{"formula": "Pt2CuAl4", "sg": "P4/mmm", "xc": "WC", "density of states within about 0.2 eV of the Fermi level [states/eV per atom]": 0.293}
{"formula": "rocksaline MgMoN₂", "case": "under biaxial strain of +3% in the (10-10) plane", "xc": "PBEsol", "remark": "without LO-TO splitting", "top optical phonon [cm-1]": 739}
{"formula": "Rb₂ZnSiTe₄", "sg": "#121", "xc": "PBE0", "lowest optical phonon at the zone centre (negative if imaginary) [cm⁻¹]": 42.58}
{"formula": "gallium oxide", "sg": "#62", "xc": "r2SCAN", "computed smallest direct gap [eV]": 2.359, "lab value": "Ga2O3 (β, C2/m): smallest direct gap = 4.9 eV (ARPES)"}
{"formula": "Ag2In", "sg": "Pmmn", "xc": "AM05+SOC", "density of states within about 0.2 eV of the Fermi level [states/eV per atom]": 0.256}
{"formula": "SrRuTeO₆", "sg": "#149", "xc": "PBEsol", "net moment [μB/atom]": 0.22}
{"formula": "Li₂TlAsS₄", "sg": "#121", "xc": "HSE06", "computed smallest direct gap [eV]": 2.447}
{"formula": "Hg₂Cu₃S₅", "sg": "#160", "xc": "LDA", "volume [Å³/atom]": 19.1}